Computed values

melt-quenched amorphous InGaZnO₄ (quench rate 270 K/ps), Zn atom (neighbours O at 1.94, 1.95, 2.05, 2.18 and 2.36 Å; nearest metal Zn at 2.74 Å; 4.52 Å from the defect) at interstitial H (charge 0; as H on metal; nearest metals Zn at 1.7 Å, Zn at 1.7 Å, Zn at 2.6 Å, Zn at 2.7 Å and Zn at 3.0 Å); DFT-r2SCAN (remark: a learned potential made the glass; the isotropic part lacks core polarization; this form is never the stable one in HSE06); ⁶⁷Zn isotropic hyperfine parameter A_iso -12.6 MHz; ⁶⁷Zn hyperfine coupling A_xx (smallest-magnitude principal value) -8.3 MHz; ⁶⁷Zn hyperfine principal value (intermediate in magnitude) -12.3 MHz; ⁶⁷Zn hyperfine tensor eigenvalue of greatest magnitude -17.1 MHz
amorphous In-Ga-Zn oxide (In:Ga:Zn = 2:1:3), Zn atom (neighbours O at 1.89, 1.99, 2.02 and 2.04 Å; nearest metal In at 3.03 Å; 5.02 Å from the defect) at an O vacancy holding one H (charge 0; as H on metal; the missing O was bonded to 2 In and 2 Zn; nearest metals Zn at 1.9 Å, In at 2.0 Å, Zn at 2.0 Å, In at 2.5 Å and In at 3.5 Å); HSE06 on r2SCAN geometries (remark: not checked against measurements; a learned potential made the glass; it may ionize in a larger cell; the isotropic part lacks core polarization; this form is never the stable one in HSE06); ⁶⁷Zn isotropic hyperfine parameter A_iso 25.6 MHz; ⁶⁷Zn hyperfine coupling A_xx (smallest-magnitude principal value) 24.7 MHz; ⁶⁷Zn hyperfine principal value (intermediate in magnitude) 24.9 MHz; ⁶⁷Zn hyperfine tensor eigenvalue of greatest magnitude 27.3 MHz
amorphous gallium-zinc oxide (1:2 Ga:Zn), Zn atom (neighbours O at 1.96, 1.99, 1.99 and 2.00 Å; nearest metal Zn at 2.72 Å; 4.19 Å from the defect) at an O vacancy holding one H (charge 0; as H on metal; the missing O was bonded to 1 Ga and 3 Zn; nearest metals Zn at 1.7 Å, Zn at 1.9 Å, Zn at 2.3 Å, Ga at 2.7 Å and Zn at 3.3 Å); HSE06 on r2SCAN geometries (remark: not checked against measurements; a learned potential made the glass; the isotropic part lacks core polarization; this form is never the stable one in HSE06); ⁶⁷Zn isotropic hyperfine parameter A_iso 20.4 MHz; ⁶⁷Zn hyperfine coupling A_xx (smallest-magnitude principal value) 19.3 MHz; ⁶⁷Zn hyperfine principal value (intermediate in magnitude) 19.5 MHz; ⁶⁷Zn hyperfine tensor eigenvalue of greatest magnitude 22.3 MHz
amorphous gallium-zinc oxide (1:5 Ga:Zn), Zn atom (neighbours O at 1.95, 1.98, 2.03 and 2.13 Å; nearest metal Zn at 2.87 Å; 3.05 Å from the defect) at an O vacancy (charge +1; the missing O was bonded to 4 Zn; nearest metals Zn at 1.8 Å, Zn at 2.3 Å, Zn at 2.5 Å, Zn at 2.7 Å and Zn at 3.1 Å); DFT-r2SCAN (remark: not checked against measurements; a learned potential made the glass; it may ionize in a larger cell; the isotropic part lacks core polarization; this form is never the stable one in HSE06); ⁶⁷Zn isotropic hyperfine parameter A_iso 28.0 MHz; ⁶⁷Zn hyperfine coupling A_xx (smallest-magnitude principal value) 25.9 MHz; ⁶⁷Zn hyperfine principal value (intermediate in magnitude) 27.0 MHz; ⁶⁷Zn hyperfine tensor eigenvalue of greatest magnitude 31.1 MHz
amorphous indium gallium zinc oxide with an atomic ratio of In:Ga:Zn = 1:1:4, Zn atom (neighbours O at 1.96, 1.97, 1.99 and 2.06 Å; nearest metal Zn at 3.03 Å; 4.07 Å from the defect) at an O vacancy (charge +1; the missing O was bonded to 1 In, 1 Ga and 1 Zn; nearest metals In at 1.9 Å, Zn at 2.2 Å, Ga at 2.8 Å, Zn at 3.1 Å and Zn at 3.3 Å); LAK on r2SCAN geometries (remark: not checked against measurements; a learned potential made the glass; it may ionize in a larger cell; the isotropic part lacks core polarization; this form is never the stable one in HSE06); ⁶⁷Zn isotropic hyperfine parameter A_iso 19.2 MHz; ⁶⁷Zn hyperfine coupling A_xx (smallest-magnitude principal value) 18.8 MHz; ⁶⁷Zn hyperfine principal value (intermediate in magnitude) 18.8 MHz; ⁶⁷Zn hyperfine tensor eigenvalue of greatest magnitude 19.9 MHz
amorphous In-Ga-Zn oxide (In:Ga:Zn = 1:3:6), Zn atom (neighbours O at 1.87, 1.91, 1.93 and 2.24 Å; nearest metal Zn at 2.94 Å; 4.67 Å from the defect) at an O vacancy (charge +1; the missing O was bonded to 2 Ga and 2 Zn; nearest metals Ga at 1.8 Å, Zn at 2.2 Å, Zn at 2.4 Å, Ga at 3.0 Å and Zn at 3.1 Å); DFT-r2SCAN (remark: not checked against measurements; a learned potential made the glass; it may ionize in a larger cell; the isotropic part lacks core polarization; this form is never the stable one in HSE06); ⁶⁷Zn isotropic hyperfine parameter A_iso 35.3 MHz; ⁶⁷Zn hyperfine coupling A_xx (smallest-magnitude principal value) 34.3 MHz; ⁶⁷Zn hyperfine principal value (intermediate in magnitude) 34.7 MHz; ⁶⁷Zn hyperfine tensor eigenvalue of greatest magnitude 37.0 MHz
amorphous gallium-zinc oxide (1:1 Ga:Zn), Zn atom (neighbours O at 1.91, 2.00, 2.06 and 2.09 Å; nearest metal Zn at 2.66 Å; 4.35 Å from the defect) at an O vacancy (charge +1; the missing O was bonded to 2 Ga and 2 Zn; nearest metals Ga at 1.7 Å, Zn at 2.0 Å, Ga at 2.5 Å, Zn at 2.7 Å and Zn at 2.9 Å); HSE06 on r2SCAN geometries (remark: not checked against measurements; a learned potential made the glass; the isotropic part lacks core polarization; this form is never the stable one in HSE06); ⁶⁷Zn isotropic hyperfine parameter A_iso 8.5 MHz; ⁶⁷Zn hyperfine coupling A_xx (smallest-magnitude principal value) 8.3 MHz; ⁶⁷Zn hyperfine principal value (intermediate in magnitude) 8.3 MHz; ⁶⁷Zn hyperfine tensor eigenvalue of greatest magnitude 9.1 MHz
amorphous indium gallium zinc oxide with an atomic ratio of In:Ga:Zn = 2:1:2, Zn atom (neighbours O at 1.95, 1.99, 2.00 and 2.05 Å; H at 1.69 Å; nearest metal Zn at 2.96 Å; 1.69 Å from the defect) at interstitial H (charge 0; as H on metal; nearest metals Zn at 1.7 Å, In at 2.0 Å, Zn at 3.1 Å, In at 3.2 Å and Ga at 3.3 Å); DFT-r2SCAN (remark: a learned potential made the glass; the structure isn't a minimum in HSE06; the isotropic part lacks core polarization; this form is never the stable one in HSE06); ⁶⁷Zn isotropic hyperfine parameter A_iso -53.9 MHz; ⁶⁷Zn hyperfine coupling A_xx (smallest-magnitude principal value) -33.7 MHz; ⁶⁷Zn hyperfine principal value (intermediate in magnitude) -53.3 MHz; ⁶⁷Zn hyperfine tensor eigenvalue of greatest magnitude -74.8 MHz
amorphous indium gallium zinc oxide with an atomic ratio of In:Ga:Zn = 3:1:2, Zn atom (neighbours O at 1.93, 1.97 and 1.98 Å; nearest metal In at 3.01 Å; 1.7 Å from the defect) at an O vacancy (charge +1; the missing O was bonded to 3 In and 1 Zn; nearest metals Zn at 1.7 Å, In at 2.1 Å, In at 2.4 Å, In at 2.7 Å and In at 3.4 Å); DFT-r2SCAN (remark: not checked against measurements; a learned potential made the glass; it may ionize in a larger cell; the isotropic part lacks core polarization; this form is never the stable one in HSE06); ⁶⁷Zn isotropic hyperfine parameter A_iso 82.5 MHz; ⁶⁷Zn hyperfine coupling A_xx (smallest-magnitude principal value) 76.4 MHz; ⁶⁷Zn hyperfine principal value (intermediate in magnitude) 77.0 MHz; ⁶⁷Zn hyperfine tensor eigenvalue of greatest magnitude 94.0 MHz
amorphous indium-zinc oxide (1:2 In:Zn), Zn atom (neighbours O at 1.97, 1.97, 1.99 and 2.01 Å; nearest metal Zn at 2.75 Å; 2.27 Å from the defect) at interstitial H (charge 0; as H on metal; nearest metals Zn at 1.7 Å, In at 2.0 Å, Zn at 2.3 Å, In at 2.8 Å and In at 2.9 Å); DFT-r2SCAN (remark: a learned potential made the glass; the structure isn't a minimum in HSE06; the isotropic part lacks core polarization; this form is never the stable one in HSE06); ⁶⁷Zn isotropic hyperfine parameter A_iso -10.4 MHz; ⁶⁷Zn hyperfine coupling A_xx (smallest-magnitude principal value) -9.1 MHz; ⁶⁷Zn hyperfine principal value (intermediate in magnitude) -10.2 MHz; ⁶⁷Zn hyperfine tensor eigenvalue of greatest magnitude -11.9 MHz
amorphous indium-zinc oxide (1:3 In:Zn), Zn atom (neighbours O at 1.85, 1.87 and 2.24 Å; nearest metal Zn at 2.67 Å; 2.44 Å from the defect) at an O vacancy (charge +1; the missing O was bonded to 2 In and 2 Zn; nearest metals In at 2.0 Å, Zn at 2.4 Å, In at 2.5 Å, Zn at 2.7 Å and Zn at 2.8 Å); LAK on r2SCAN geometries (remark: not checked against measurements; a learned potential made the glass; it may ionize in a larger cell; the isotropic part lacks core polarization; this form is never the stable one in HSE06); ⁶⁷Zn isotropic hyperfine parameter A_iso 41.2 MHz; ⁶⁷Zn hyperfine coupling A_xx (smallest-magnitude principal value) 33.6 MHz; ⁶⁷Zn hyperfine principal value (intermediate in magnitude) 40.3 MHz; ⁶⁷Zn hyperfine tensor eigenvalue of greatest magnitude 49.6 MHz
amorphous Ga-Zn oxide (Ga:Zn = 5:1), Zn atom (neighbours O at 1.90, 1.96, 1.98 and 2.06 Å; nearest metal Zn at 3.00 Å; 2.45 Å from the defect) at an O vacancy holding two H (charge +1; as unbonded H and H on metal; the missing O was bonded to 3 Ga; nearest metals Ga at 1.7 Å, Ga at 2.1 Å, Ga at 2.5 Å, Ga at 3.0 Å and Ga at 3.4 Å); HSE06 on r2SCAN geometries (remark: a learned potential made the glass; the isotropic part lacks core polarization; this form is never the stable one in HSE06); ⁶⁷Zn isotropic hyperfine parameter A_iso -14.3 MHz; ⁶⁷Zn hyperfine coupling A_xx (smallest-magnitude principal value) -13.2 MHz; ⁶⁷Zn hyperfine principal value (intermediate in magnitude) -14.6 MHz; ⁶⁷Zn hyperfine tensor eigenvalue of greatest magnitude -15.2 MHz
amorphous In-Ga-Zn oxide (In:Ga:Zn = 4:2:3), Zn atom (neighbours O at 1.93, 1.95, 1.96 and 1.99 Å; nearest metal Zn at 2.99 Å; 4.02 Å from the defect) at interstitial H (charge 0; as H on metal; nearest metals Zn at 1.8 Å, Ga at 2.6 Å, Zn at 2.8 Å, In at 2.8 Å and In at 3.1 Å); HSE06 on r2SCAN geometries (remark: a learned potential made the glass; the structure isn't a minimum in HSE06; the isotropic part lacks core polarization; this form is never the stable one in HSE06); ⁶⁷Zn isotropic hyperfine parameter A_iso 0.7 MHz; ⁶⁷Zn hyperfine coupling A_xx (smallest-magnitude principal value) -0.1 MHz; ⁶⁷Zn hyperfine principal value (intermediate in magnitude) -0.6 MHz; ⁶⁷Zn hyperfine tensor eigenvalue of greatest magnitude 3.0 MHz
amorphous indium gallium zinc oxide with an atomic ratio of In:Ga:Zn = 5:1:6, Zn atom (neighbours O at 1.95, 1.96 and 1.97 Å; H at 1.75 and 1.85 Å; nearest metal Zn at 3.01 Å; 1.75 Å from the defect) at an O vacancy holding two H (charge +1; as two H on metals; the missing O was bonded to 4 Zn; nearest metals Zn at 1.8 Å, Zn at 1.9 Å, Zn at 1.9 Å, Zn at 2.1 Å and Ga at 3.5 Å); LAK on r2SCAN geometries (remark: a learned potential made the glass; the structure isn't a minimum in HSE06; the isotropic part lacks core polarization; this form is never the stable one in HSE06); ⁶⁷Zn isotropic hyperfine parameter A_iso -47.0 MHz; ⁶⁷Zn hyperfine coupling A_xx (smallest-magnitude principal value) -30.5 MHz; ⁶⁷Zn hyperfine principal value (intermediate in magnitude) -53.6 MHz; ⁶⁷Zn hyperfine tensor eigenvalue of greatest magnitude -56.8 MHz
amorphous indium gallium zinc oxide with an atomic ratio of In:Ga:Zn = 1:1:2, Zn atom (neighbours O at 1.87, 1.91 and 1.97 Å; nearest metal Ga at 3.05 Å; 2.57 Å from the defect) at an O vacancy (charge +1; the missing O was bonded to 2 Ga and 1 Zn; nearest metals Ga at 1.9 Å, Zn at 2.6 Å, Ga at 2.9 Å, Zn at 3.1 Å and Zn at 3.2 Å); DFT-r2SCAN (remark: not checked against measurements; a learned potential made the glass; the isotropic part lacks core polarization; this form is never the stable one in HSE06); ⁶⁷Zn isotropic hyperfine parameter A_iso 16.7 MHz; ⁶⁷Zn hyperfine coupling A_xx (smallest-magnitude principal value) 13.7 MHz; ⁶⁷Zn hyperfine principal value (intermediate in magnitude) 15.3 MHz; ⁶⁷Zn hyperfine tensor eigenvalue of greatest magnitude 21.1 MHz
amorphous indium gallium zinc oxide with an atomic ratio of In:Ga:Zn = 1:3:2, Zn atom (neighbours O at 1.93, 1.99, 2.06, 2.11 and 2.14 Å; nearest metal Ga at 2.81 Å; 4.71 Å from the defect) at an O vacancy (charge +1; the missing O was bonded to 2 Ga and 1 Zn; nearest metals Ga at 1.6 Å, Zn at 1.9 Å, Ga at 2.5 Å, Ga at 3.0 Å and In at 3.5 Å); HSE06 on r2SCAN geometries (remark: not checked against measurements; a learned potential made the glass; it may ionize in a larger cell; the isotropic part lacks core polarization; this form is never the stable one in HSE06); ⁶⁷Zn isotropic hyperfine parameter A_iso 22.3 MHz; ⁶⁷Zn hyperfine coupling A_xx (smallest-magnitude principal value) 21.7 MHz; ⁶⁷Zn hyperfine principal value (intermediate in magnitude) 21.9 MHz; ⁶⁷Zn hyperfine tensor eigenvalue of greatest magnitude 23.4 MHz